Zn2InFeO5 (P63/mmc): theory against experiment

Lattice constant a. In the lab it is 3.309 Å ((1,2)-type). Calculations give 3.365 Å with PBE+U.

Lattice constant c. Experiment gives 22.57 Å ((1,2)-type). Calculations give 22.85 Å with PBE+U.